Formula  Space group  Case  Theory  Remark  Result
Ge–O bond rupture upon HF2⁻ attack on the Ge-silicate model compound GeF3-OSi(OH)3 in aqueous media  -  3 further explicit waters, etchant at 1 mol/L, associative path  ωB97M-V/SMD//B3LYP-D4  this method missed its lab check  electronic energy of the product complex relative to the separated reactants -184.7 kJ/mol
zinc-blende SiGe  F-43m  Hg on Si's site, an ordered alloy, charge 0, spin 1, about C3v symmetry, nucleus: Si with 4 Ge at 2.40 Å, 5.97 Å from the atom with the most spin, mean of 6 alike  r²SCAN on HSE06 geometries  the ground state is unsure  net spin on the atom (in its Voronoi cell) 0.018 electrons
the gas-phase protolysis Rh(hfac)(CO)2 + (CH3)2NNH2 → Rh(CH3N(CH3)NH)(CO)2 + Hhfac  -  Hhfac: hexafluoroacetylacetone (enol), hfac: hexafluoroacetylacetonate  ωB97M-V//ωB97X-D3(BJ)  this method missed its lab check on activation energies; a lower saddle may exist; one step's saddle wasn't found in DFT  transition-state enthalpy at 298 K (relative to the separated reactants, singlet path, step 1 of 2) 40.3 kJ/mol
TaAl3  I4/mmm  cleavage on the (101) plane, D022 structure, with a stepped cut in a cell of 5.04 × 7.40 Å at 73°  RPBE on rescaled r²SCAN geometries  not checked against measurements; may be of another magnetic state  relaxed work of separation (both faces together, for the lowest structure found in r2SCAN) 3.47 J/m²
low quartz (SiO2)  -  Ga-P pair (Ga_Si–P_Si), in its lowest form at each charge  HSE  not checked against measurements  change in formation energy at a hydrostatic volume change of -1.5% (charge 0) 2 meV; change in formation energy at a hydrostatic volume change of +1.5% (charge 0) 1 meV; change in formation energy at -2% biaxial strain in the (001) plane (charge 0) 9 meV; change in formation energy at +2% biaxial strain in the (001) plane (charge 0) -1 meV; change in formation energy at -1% strain under uniaxial stress along [100] in the most favourable orientation (charge 0) -26 meV; change in formation energy at +1% strain under uniaxial stress along [100] in the most favourable orientation (charge 0) -25 meV
clean (100) surface of ZrN  -  etch step *Zr + *NH2 + HCl(g) → *Zr-Cl + NH3(g) (HCl turning NH2 into NH3; once the site has reacted with 2 HCl), 1.36 nm² cell  rev-vdW-DF2//r²SCAN+rVV10  not checked against measurements; a barrierless path may exist; a better way to the gas may need less; a higher saddle may lie on the way; the saddle covers only a later part of the step  overall barrier (largest rise from any state to a later one, desorption included) 1.40 eV
w-AlN  -  S-S pair (S_N–S_N), charge -1, spin 1/2, about Cs symmetry  PBEsol on HSE06 geometries  -  net spin on all the Al atoms 0.63 electrons; net spin on all the N atoms 0.36 electrons; net spin on all the S atoms 0.00 electrons
hydroxylated α-Al2O3(0001) termination with 15.3 μ-OH/nm²  -  O atom (in a molecule with no bond to the surface; bonded to C and Hf; accepting an H bond from O) of intact adsorbed Hf(MeCp)2Me(OMe), coverage 0.73 per nm²  HSE06 ΔSCF on r²SCAN+rVV10 geometries  its lab check passed, but had no case like this  core-level O 1s binding energy (from the vacuum level of the adsorbate-free surface, calibrated to one measured line) 535.49 eV; core-level O 1s binding-energy shift (relative to the substrate's own line) 1.33 eV
the aqueous cleavage of the Ge-Si bond of Ge(SiH3)2(OH)-SiH3 (a cluster model of SiGe) by F⁻ with NH4⁺  -  3 further explicit waters, etchant at 1 mol/L, its parts already together, direct path with no adduct  LC-ωPBE-D3(BJ)/SMD//B3LYP-D4  this method missed its lab check; no saddle was found, so a constrained structure stands in for it  Gibbs energy of the first transition state relative to the separated reactants (Ge-F forms and Ge-Si breaks, 25 °C) 163.7 kJ/mol
interstitial H in amorphous In-Ga-Zn oxide (In:Ga:Zn = 2:1:2)  -  mean over 4 sites with 2 In around the hydroxyl's O, Fermi level at the conduction band minimum, against ½H2  HSE  a learned potential made the glass; not checked against measurements  formation energy (charge +1) -1.22 eV
amorphous InGaZnO_x (In/Ga/Zn molar ratio 10/1/1)  -  H atom (of a hydroxyl; nearest O at 0.977 and 1.91 Å; its O has In at 2.23 Å (which has 6 O), In at 2.26 Å (6 O), In at 2.48 Å (6 O)) at interstitial H (charge -1; as a hydroxyl; nearest metals In at 2.4 Å, In at 2.7 Å, In at 2.8 Å, Ga at 2.9 Å and In at 3.4 Å)  HSE06 on r²SCAN geometries  such values missed their lab check, which had only other elements; a learned potential made the glass; the structure isn't a minimum in HSE06; it may ionize in a larger cell; metals trap two of the electrons, and in HSE06 such forms are almost never as stable as charge +1; includes a lasting rearrangement of the glass  quadrupole coupling C_Q of ²H 0.263 MHz; field-gradient asymmetry η 0.03
(CH3)2NNH2* → CH3N(CH2)NH2* + H* on Rh(111) precovered with 9.9 CO/nm²  -  1.01 nm² cell  optB88-vdW//rev-vdW-DF2  the same calculation in rev-vdW-DF2 missed its lab check on clean surfaces' barriers; the layer rearranges into a higher form than its reference, and a lower one may exist; any barrier to entering the layer is left out  energy of the transition state relative to the gas-phase reactant -0.84 eV
orthorhombic Sb2Se3  -  Ar in an interstitial position  DD-RSH-CAM  the guest may have taken a host atom's site; this charge state isn't settled  distance from the Ar atom to its nearest neighbour, Se (charge +2) 3.22 Å
Co at the (21-31) twin boundary in hcp Ru  -  substituting for Ru, 3.21 solute atoms per nm²  DFT-LDA  the functionals differ on the solute's moment  magnetic moment of the Co solute 0.00 μB
5-cation-layer unsupported (011) slab of polar Pmn2_1 HfO2  -  indexed on a 3.4 × 5.1 × 3.8 Å cell, with 1 HF taken up on each face per 43 Å² cell, faces named by its polarization as cut  r²SCAN on r²SCAN+rVV10 geometries  not checked against measurements; the film left that phase as it relaxed, and what it became depends on the search; rough, as the bare film leaves this phase  energy change from the bare film (per HF taken up, negative if favorable) -2.197 eV
rutile GeO2  P42/mnm, no. 136  As substitutional on Ge, charge 0, spin 1/2, about D2h symmetry, nucleus: Ge with 6 O at 1.86 to 1.91 Å, 3.45 Å from the atom with the most spin, mean of 4 alike  r²SCAN on HSE06 geometries  this charge is never the stable one  quadrupole coupling eQVzz/h of ⁷³Ge 17.4 MHz; net spin on the atom (in its Voronoi cell) 0.006 electrons